First-principles data

- Sb3Te2 [No. 164]: r2SCAN+rVV10 density 6.43 g/cm3, energy above the lowest-energy combination of other phases 6 meV atom⁻¹, E_coh 2.76 eV per atom, density of states at the Fermi level 0.03 per eV per atom
- Zn2CdMg2Se5 [No. 44]: r2SCAN+rVV10 density 4.57 g/cm3, energy above the lowest-energy combination of other phases 21 meV atom⁻¹, E_coh 3.23 eV per atom
- Ni3Zr3Sb4 [No. 220]: DFT-r2SCAN density 8.28 g/cm3, energy above the lowest-energy combination of other phases 16 meV atom⁻¹, E_coh 4.84 eV per atom
- GaZn2AgSe4 [No. 121]: r2SCAN+rVV10 density 5.52 g/cm3, energy above the lowest-energy combination of other phases 9 meV atom⁻¹, E_coh 3.20 eV per atom
- MgSnSb2 [I-42d]: r2SCAN+rVV10 density 4.68 g/cm3, energy above the lowest-energy combination of other phases 22 meV atom⁻¹, E_coh 2.91 eV per atom
- Cu2CaS2 [No. 164]: optB86b-vdW density 4.52 g/cm3, energy above the lowest-energy combination of other phases 12 meV atom⁻¹
- Pt4GdCa [No. 216]: DFT-r2SCAN density 14.45 g/cm3, energy above the lowest-energy combination of other phases 5 meV atom⁻¹, E_coh 5.88 eV per atom, density of states at the Fermi level 0.72 per eV per atom
- W2O3I4 [No. 12]: r2SCAN+D4 density 6.55 g/cm3, energy above the lowest-energy combination of other phases 11 meV atom⁻¹, density of states at the Fermi level 0.29 per eV per atom
- Cu3Ga3SnSe8 [P-4]: DFT-r2SCAN density 5.44 g/cm3, energy above the lowest-energy combination of other phases 3 meV atom⁻¹, E_coh 3.45 eV per atom
- In2RbAs2 [No. 12]: r2SCAN+rVV10 density 5.14 g/cm3, energy above the lowest-energy combination of other phases 60 meV atom⁻¹, E_coh 2.87 eV per atom, density of states at the Fermi level 0.18 per eV per atom
- VTl3Se4 [No. 217]: r2SCAN+rVV10 density 7.05 g/cm3, energy above the lowest-energy combination of other phases -47 meV atom⁻¹, E_coh 3.48 eV per atom
- CrCa3S5 [No. 193]: DFT-r2SCAN density 3.13 g/cm3, energy above the lowest-energy combination of other phases 168 meV atom⁻¹, E_coh 4.48 eV per atom, density of states at the Fermi level 0.06 per eV per atom
- PaK2F7 [No. 15]: r2SCAN+rVV10 density 4.95 g/cm3, energy above the lowest-energy combination of other phases -22 meV atom⁻¹, E_coh 5.29 eV per atom
- TiV2O4 [Imma]: r2SCAN+U density 4.59 g/cm3
- Ni2P [No. 189]: DFT-r2SCAN density 7.54 g/cm3, energy above the lowest-energy combination of other phases 33 meV atom⁻¹, E_coh 4.72 eV per atom, density of states at the Fermi level 0.64 per eV per atom; vs measured: density 7.33 g/cm³ (hexagonal)
- SnHgK2Te4 [No. 121]: DFT-r2SCAN density 5.36 g/cm3, energy above the lowest-energy combination of other phases -15 meV atom⁻¹, E_coh 2.51 eV per atom
- TiMnCa4O8 [No. 2]: r2SCAN+U density 3.88 g/cm3, energy above the lowest-energy combination of other phases 6 meV atom⁻¹
- BaCdGa4O8 [Imm2]: DFT-r2SCAN density 5.69 g/cm3, energy above the lowest-energy combination of other phases 22 meV atom⁻¹, E_coh 4.80 eV per atom
- Zn2InPN4 [Pmn21]: DFT-r2SCAN density 6.00 g/cm3, energy above the lowest-energy combination of other phases -24 meV atom⁻¹, E_coh 3.93 eV per atom
- CeO [No. 225]: r2SCAN+rVV10 density 8.36 g/cm3, energy above the lowest-energy combination of other phases -60 meV atom⁻¹, E_coh 6.73 eV per atom, density of states at the Fermi level 0.64 per eV per atom; vs measured: density 7.9 g/cm³
- chalcopyrite MgGeP2: DFT-r2SCAN density 2.99 g/cm3, energy above the lowest-energy combination of other phases 4 meV atom⁻¹, E_coh 3.49 eV per atom; vs measured: MgGeP2 (sphalerite, F-43m): density 2.92 g/cm³ (298 K, X-ray)
- GaPtSr2 [No. 160]: vdW-DF-cx density 5.61 g/cm3, energy above the lowest-energy combination of other phases 33 meV atom⁻¹, density of states at the Fermi level 0.88 per eV per atom
- Hf7B4C4 [No. 71]: DFT-r2SCAN density 12.19 g/cm3, energy above the lowest-energy combination of other phases 44 meV atom⁻¹, E_coh 7.68 eV per atom, density of states at the Fermi level 0.15 per eV per atom
- RbCsSe5 [No. 19]: r2SCAN+rVV10 density 4.46 g/cm3, energy above the lowest-energy combination of other phases -1 meV atom⁻¹, E_coh 2.89 eV per atom
- Zn3Rh4La2 [No. 64]: DFT-r2SCAN density 9.13 g/cm3, energy above the lowest-energy combination of other phases 42 meV atom⁻¹, E_coh 4.42 eV per atom, density of states at the Fermi level 0.39 per eV per atom
- ScNbRu2 [Fm-3m]: DFT-r2SCAN density 8.87 g/cm3, energy above the lowest-energy combination of other phases -45 meV atom⁻¹, E_coh 6.36 eV per atom, density of states at the Fermi level 0.13 per eV per atom
- CuSn2As3 [Cc]: DFT-r2SCAN density 5.69 g/cm3, energy above the lowest-energy combination of other phases -51 meV atom⁻¹, E_coh 3.25 eV per atom, density of states at the Fermi level 0.02 per eV per atom
- rhombohedral GaLaO3: DFT-r2SCAN density 7.23 g/cm3, energy above the lowest-energy combination of other phases -15 meV atom⁻¹, E_coh 6.02 eV per atom; vs measured: GaLaO3 (perovskite, Pnma): density 7.208 g/cm³ (from unit-cell volume)
- Ba3As4O12 [Im-3m]: DFT-r2SCAN density 6.31 g/cm3, energy above the lowest-energy combination of other phases 448 meV atom⁻¹, E_coh 4.42 eV per atom, density of states at the Fermi level 0.07 per eV per atom
- Rh3Tm2Li [No. 164]: DFT-r2SCAN density 10.73 g/cm3, energy above the lowest-energy combination of other phases 19 meV atom⁻¹, density of states at the Fermi level 0.34 per eV per atom
- Co4Nb9Ge [No. 140]: DFT-r2SCAN density 8.72 g/cm3, energy above the lowest-energy combination of other phases 39 meV atom⁻¹, E_coh 5.91 eV per atom, density of states at the Fermi level 0.75 per eV per atom
- Ge5S6 [R-3m]: r2SCAN+D4 density 4.06 g/cm3, energy above the lowest-energy combination of other phases 112 meV atom⁻¹, density of states at the Fermi level 0.18 per eV per atom